Computed values

## baddeleyite-type hafnia, hydrogen at an interstitial site, charge +1
r²SCAN results
remark: such values missed their lab check, which had only other elements; the frozen core may make Hf's shifts 10 to 20% too large
initial-state shift in Hf 4f core-electron binding energy (ΔCEBE) from its perfect-crystal value, for a single atom 2.3 Å from the defect center: 0.36 eV
initial-state shift in Hf 4f core-electron binding energy (ΔCEBE) from its perfect-crystal value, for a single atom 2.6 Å from the defect center: 0.34 eV
initial-state shift in Hf 4f core-electron binding energy (ΔCEBE) from its perfect-crystal value, for a single atom 2.7 Å from the defect center: 0.41 eV
initial-state shift in Hf 4f core-electron binding energy (ΔCEBE) from its perfect-crystal value, for a single atom 2.9 Å from the defect center: 0.20 eV
initial-state EB(defective) − EB(pristine) for Hf 4f, averaged over 2 atoms 3.0 Å from the defect center: 0.17 eV